Compound; Symmetry; System; Method; Remark; Result
GaInMgTe4; I-4; (100) slab; r2SCAN+rVV10; about 0.5 eV less on a face of like energy; "E_vac − E_CBM (semilocal DFT) 4.39 eV; VBM depth below vacuum (semi-local functional) 6.00 eV"
V2Ga4O9; P-3c1; element: O, face: (0 1 2); r2SCAN+U; -; energy to create one oxygen vacancy on a crystal facet 4.14 eV